First-principles data

At the LAK on r2SCAN geometries level, an In atom (bonded to 5 O; 3.84 Å from the defect) at an O vacancy (charge +2; the missing O was bonded to 1 In and 2 Ga; nearest metals In at 2.1 Å, Ga at 2.2 Å, Ga at 2.4 Å, Ga at 3.0 Å and Ga at 3.7 Å) in non-crystalline In-Ga oxide of metal composition In:Ga = 1:2 (remark: such values missed their lab check, which had only other elements; a learned potential made the glass; includes a lasting rearrangement of the glass) shows a quadrupole coupling C_Q of ¹¹⁵In of 183 MHz.
At the LAK on r2SCAN geometries level, an In atom (bonded to 6 O; 2.90 Å from the defect) at two interstitial H from a split H2 (charge 0; as one H on metal and a hydroxyl; the metals nearest to either H are In at 1.7 Å, In at 2.7 Å, In at 2.8 Å, In at 2.9 Å and In at 3.2 Å) in glassy In2O3 (remark: such values missed their lab check, which had only other elements; a learned potential made the glass; includes a lasting rearrangement of the glass) shows a quadrupole coupling C_Q of ¹¹⁵In of 156 MHz.
According to r2SCAN, an In atom (bonded to 6 O; 3.83 Å from the defect) at an O vacancy holding one H (charge +1; as H on metal; the missing O was bonded to 1 In and 2 Ga; nearest metals Ga at 1.6 Å, In at 2.2 Å, Ga at 2.8 Å, In at 3.4 Å and Ga at 3.6 Å) in amorphous In-Ga oxide (In:Ga = 1:1) (remark: such values missed their lab check, which had only other elements; a learned potential made the glass; includes a lasting rearrangement of the glass) has a quadrupole coupling C_Q of ¹¹⁵In of 350 MHz and a field-gradient asymmetry η of 0.40.
According to r2SCAN with semicore states, an In atom (bonded to 6 O at 2.09 to 2.32 Å) in amorphous 2:3:1 indium-gallium-zinc oxide (no defects, quench #3) (remark: such values missed their lab check, which had only other elements; a learned potential made the glass) has a quadrupole coupling C_Q of ¹¹⁵In of 201 MHz.
According to HSE06 on r2SCAN geometries, an In atom (bonded to 6 O; 3.74 Å from the defect) at two interstitial H from a split H2 (charge 0; as one H on metal and a hydroxyl; the metals nearest to either H are Zn at 1.6 Å, Zn at 2.4 Å, In at 2.5 Å, Zn at 2.6 Å and In at 2.7 Å) in non-crystalline In-Zn oxide of metal composition In:Zn = 2:1 (remark: such values missed their lab check, which had only other elements; a learned potential made the glass) has a quadrupole coupling C_Q of ¹¹⁵In of 156 MHz.
At the HSE06 on r2SCAN geometries level, an In atom (bonded to 5 O; 3.35 Å from the defect) at an O vacancy holding one H (charge +1; as H on metal; the missing O was bonded to 4 Zn; nearest metals Zn at 1.9 Å, Zn at 2.0 Å, Zn at 2.2 Å, Zn at 2.3 Å and Zn at 2.7 Å) in non-crystalline In-Zn oxide of metal composition In:Zn = 1:5 (remark: such values missed their lab check, which had only other elements; a learned potential made the glass) shows a quadrupole coupling C_Q of ¹¹⁵In of -168 MHz.
According to LAK on r2SCAN geometries, an In atom (bonded to 5 O at 2.12 to 2.18 Å) in amorphous 10:1:1 indium-gallium-zinc oxide (no defects, quench #6) (remark: such values missed their lab check, which had only other elements; a learned potential made the glass) has a quadrupole coupling C_Q of ¹¹⁵In of 294 MHz.
According to r2SCAN, an In atom (bonded to 5 O; to 6 O without the defect; 2.17 Å from the defect) at an O vacancy with one H 2.3 Å away (charge -1; as H on metal; the missing O was bonded to 2 In and 1 Ga; the metals nearest to the vacant site are Ga at 1.4 Å, In at 1.8 Å, In at 2.2 Å, Ga at 3.3 Å and Zn at 3.5 Å) in amorphous InGaZnO4 (cooled at 3 K/ps) (remark: such values missed their lab check, which had only other elements; a learned potential made the glass; metals trap two of the electrons, and in HSE06 such forms are almost never as stable as charge +1) has a quadrupole coupling C_Q of ¹¹⁵In of -269 MHz and a field-gradient asymmetry η of 0.76.
At the r2SCAN level, an In atom (bonded to 5 O; 2.02 Å from the defect) at an O vacancy (charge +2; the missing O was bonded to 2 In and 1 Ga; nearest metals Ga at 2.0 Å, In at 2.0 Å, In at 2.5 Å, In at 3.4 Å and In at 3.4 Å) in non-crystalline In-Ga oxide of metal composition In:Ga = 2:1 (remark: such values missed their lab check, which had only other elements; a learned potential made the glass) shows a quadrupole coupling C_Q of ¹¹⁵In of -62 MHz and a field-gradient asymmetry η of 0.25.
According to r2SCAN, an In atom (bonded to 5 O; to 6 O without the defect; 2.05 Å from the defect) at an O vacancy (charge 0; the missing O was bonded to 2 In and 2 Zn; nearest metals Zn at 1.5 Å, In at 1.9 Å, In at 2.0 Å, Zn at 2.9 Å and Zn at 3.5 Å) in amorphous 5:1:3 indium-gallium-zinc oxide (remark: such values missed their lab check, which had only other elements; a learned potential made the glass; the structure isn't a minimum in HSE06) has a quadrupole coupling C_Q of ¹¹⁵In of -160 MHz and a field-gradient asymmetry η of 0.78.
According to LAK on r2SCAN geometries, an In atom (bonded to 5 O; to 6 O without the defect; 3.69 Å from the defect) at interstitial H (charge -1; as H on metal; nearest metals In at 1.7 Å, In at 1.8 Å, In at 2.7 Å, Zn at 3.4 Å and Zn at 3.6 Å) in amorphous In-Zn oxide (In:Zn = 5:1) (remark: such values missed their lab check, which had only other elements; a learned potential made the glass; usually not the lowest form at this charge) has a quadrupole coupling C_Q of ¹¹⁵In of 301 MHz.
According to LAK on r2SCAN geometries, an In atom (bonded to 6 O; 3.54 Å from the defect) at interstitial H (charge -1; as H on metal; nearest metals Ga at 1.6 Å, In at 2.0 Å, In at 3.1 Å, In at 3.3 Å and In at 3.4 Å) in amorphous 4:1:1 indium-gallium-zinc oxide (remark: such values missed their lab check, which had only other elements; a learned potential made the glass; usually not the lowest form at this charge; includes a lasting rearrangement of the glass) has a quadrupole coupling C_Q of ¹¹⁵In of 105 MHz.
According to LAK on r2SCAN geometries, an In atom (bonded to 6 O at 2.03 to 2.33 Å) in non-crystalline In-Ga oxide of metal composition In:Ga = 3:1 (no defects, quench #8) (remark: such values missed their lab check, which had only other elements; a learned potential made the glass) has a quadrupole coupling C_Q of ¹¹⁵In of 182 MHz.
At the r2SCAN level, an In atom (bonded to 6 O; 3.92 Å from the defect) at an O vacancy holding two H (charge 0; as two H on metals; the missing O was bonded to 2 In, 1 Ga and 1 Zn; nearest metals In at 2.0 Å, In at 2.2 Å, Ga at 2.3 Å, Zn at 2.8 Å and Ga at 3.3 Å) in amorphous 3:1:2 indium-gallium-zinc oxide (remark: such values missed their lab check, which had only other elements; a learned potential made the glass; includes a lasting rearrangement of the glass) shows a quadrupole coupling C_Q of ¹¹⁵In of 257 MHz and a field-gradient asymmetry η of 0.62.
At the HSE06 on r2SCAN geometries level, an In atom (bonded to 5 O; 3.41 Å from the defect) at interstitial H (charge +1; as a hydroxyl; nearest metals Ga at 2.4 Å, In at 2.7 Å, Ga at 3.0 Å, Zn at 3.1 Å and Ga at 3.4 Å) in amorphous In-Ga-Zn oxide (In:Ga:Zn = 1:4:1) (remark: such values missed their lab check, which had only other elements; a learned potential made the glass) shows a quadrupole coupling C_Q of ¹¹⁵In of 139 MHz.
At the r2SCAN level, an In atom (bonded to 5 O and 1 H; to 6 O without the defect; 1.91 Å from the defect) at an O vacancy with one H 6.8 Å away (charge +1; as H on metal; the missing O was bonded to 2 In, 1 Ga and 1 Zn; the metals nearest to the vacant site are Zn at 1.9 Å, In at 1.9 Å, Ga at 2.3 Å, In at 2.5 Å and In at 3.4 Å) in amorphous In-Ga-Zn oxide (In:Ga:Zn = 3:2:1) (remark: such values missed their lab check, which had only other elements; a learned potential made the glass; includes a lasting rearrangement of the glass) shows a quadrupole coupling C_Q of ¹¹⁵In of -122 MHz and a field-gradient asymmetry η of 0.54.
At the HSE06 on r2SCAN geometries level, an In atom (with a share of the trapped electrons; neighbours O at 2.09, 2.14, 2.15 and 2.23 Å; nearest metal Zn at 2.81 Å; 1.99 Å from the defect) at an O vacancy with one H 2.1 Å away (charge -1; as H on metal; the missing O was bonded to 2 In and 2 Zn; the metals nearest to the vacant site are Zn at 1.7 Å, In at 2.0 Å, Zn at 2.3 Å, In at 2.6 Å and Zn at 2.6 Å) in non-crystalline In-Zn oxide of metal composition In:Zn = 1:3 (remark: such values missed their lab check, which had only other elements; a learned potential made the glass; it may ionize in a larger cell; metals trap two of the electrons, and in HSE06 such forms are almost never as stable as charge +1) shows a quadrupole coupling C_Q of ¹¹⁵In of 185 MHz and a field-gradient asymmetry η of 0.34.
According to r2SCAN with semicore states, an In atom (bonded to 5 O at 2.02 to 2.61 Å) in amorphous 1:1:2 indium-gallium-zinc oxide (no defects, quench #8) (remark: such values missed their lab check, which had only other elements; a learned potential made the glass) has a quadrupole coupling C_Q of ¹¹⁵In of -331 MHz.
According to LAK on r2SCAN geometries, an In atom (bonded to 4 O; to 5 O without the defect; 2.35 Å from the defect) at an O vacancy holding one H (charge +1; as H on metal; the missing O was bonded to 2 In, 1 Ga and 1 Zn; nearest metals In at 2.0 Å, Zn at 2.1 Å, In at 2.4 Å, Ga at 3.0 Å and Ga at 3.3 Å) in amorphous In-Ga-Zn oxide (In:Ga:Zn = 1:3:2) (remark: such values missed their lab check, which had only other elements; a learned potential made the glass) has a quadrupole coupling C_Q of ¹¹⁵In of 250 MHz.
At the HSE06 on r2SCAN geometries level, an In atom (bonded to 6 O; 3.95 Å from the defect) at two interstitial H from a split H2 (charge 0; as one H on metal and a hydroxyl; the metals nearest to either H are Zn at 1.6 Å, In at 2.7 Å, In at 2.8 Å, Zn at 2.8 Å and In at 3.1 Å) in amorphous In-Ga-Zn oxide (In:Ga:Zn = 2:1:2) (remark: such values missed their lab check, which had only other elements; a learned potential made the glass) shows a quadrupole coupling C_Q of ¹¹⁵In of 177 MHz.
According to HSE06 on r2SCAN geometries, an In atom (bonded to 5 O; to 6 O without the defect; 2.39 Å from the defect) at an O vacancy (charge 0; the missing O was bonded to 4 In; nearest metals In at 1.4 Å, In at 2.0 Å, In at 2.4 Å, In at 2.5 Å and Zn at 3.3 Å) in amorphous In-Zn oxide (In:Zn = 1:1) (remark: such values missed their lab check, which had only other elements; a learned potential made the glass) has a quadrupole coupling C_Q of ¹¹⁵In of -250 MHz.
At the r2SCAN level, an In atom (bonded to 6 O; 3.57 Å from the defect) at an O vacancy holding two H (charge +2; as one H on metal and a hydroxyl; the missing O was bonded to 2 In and 2 Zn; nearest metals Zn at 1.9 Å, In at 2.4 Å, Zn at 2.7 Å, In at 2.7 Å and Zn at 3.1 Å) in non-crystalline In-Zn oxide of metal composition In:Zn = 1:2 (remark: such values missed their lab check, which had only other elements; a learned potential made the glass; the sign means little, as η is near 1) shows a quadrupole coupling C_Q of ¹¹⁵In of -163 MHz and a field-gradient asymmetry η of 0.99.
According to r2SCAN, an In atom (with a share of the trapped electrons; neighbours O at 2.16, 2.17, 2.25, 2.26 and 2.61 Å; nearest metal Zn at 2.62 Å; 2.06 Å from the defect) at an O vacancy (charge 0; the missing O was bonded to 2 In and 1 Zn; nearest metals Zn at 1.3 Å, In at 2.1 Å, In at 2.2 Å, Ga at 2.9 Å and Ga at 3.0 Å) in amorphous In-Ga-Zn oxide (In:Ga:Zn = 2:1:3) (remark: such values missed their lab check, which had only other elements; a learned potential made the glass) has a quadrupole coupling C_Q of ¹¹⁵In of 261 MHz and a field-gradient asymmetry η of 0.70.
At the LAK on r2SCAN geometries level, an In atom (bonded to 6 O at 2.11 to 2.19 Å) in amorphous 5:1:6 indium-gallium-zinc oxide (no defects, quench #7) (remark: such values missed their lab check, which had only other elements; a learned potential made the glass) shows a quadrupole coupling C_Q of ¹¹⁵In of 78 MHz.
At the LAK on r2SCAN geometries level, an In atom (bonded to 5 O at 2.07 to 2.29 Å) in amorphous In-Ga-Zn oxide (In:Ga:Zn = 1:2:1) (defect-free, quenched sample 8) (remark: such values missed their lab check, which had only other elements; a learned potential made the glass) shows a quadrupole coupling C_Q of ¹¹⁵In of 367 MHz.
At the HSE06 on r2SCAN geometries level, an In atom (bonded to 5 O; 2.71 Å from the defect) at interstitial H (charge +1; as a hydroxyl; nearest metals Zn at 2.4 Å, Zn at 2.4 Å, Zn at 2.5 Å, Zn at 2.7 Å and In at 2.7 Å) in amorphous 1:1:4 indium-gallium-zinc oxide (remark: such values missed their lab check, which had only other elements; a learned potential made the glass) shows a quadrupole coupling C_Q of ¹¹⁵In of -266 MHz.
At the LAK on r2SCAN geometries level, an In atom (bonded to 6 O; 2.11 Å from the defect) at an O vacancy (charge +2; the missing O was bonded to 2 In and 1 Ga; nearest metals Ga at 1.7 Å, In at 2.1 Å, In at 2.3 Å, In at 3.2 Å and Ga at 3.3 Å) in amorphous 3:1:1 indium-gallium-zinc oxide (remark: such values missed their lab check, which had only other elements; a learned potential made the glass) shows a quadrupole coupling C_Q of ¹¹⁵In of -187 MHz.
According to HSE06 on r2SCAN geometries, an In atom (bonded to 5 O; to 6 O without the defect; 2.58 Å from the defect) at an O vacancy holding one H (charge -1; as H on metal; the missing O was bonded to 1 In, 1 Ga and 2 Zn; nearest metals Zn at 1.6 Å, Ga at 1.7 Å, Zn at 2.0 Å, In at 2.6 Å and Zn at 3.2 Å) in amorphous 4:2:3 indium-gallium-zinc oxide (remark: such values missed their lab check, which had only other elements; a learned potential made the glass; it may ionize in a larger cell; metals trap two of the electrons, and in HSE06 such forms are almost never as stable as charge +1; the sign means little, as η is near 1) has a quadrupole coupling C_Q of ¹¹⁵In of -218 MHz.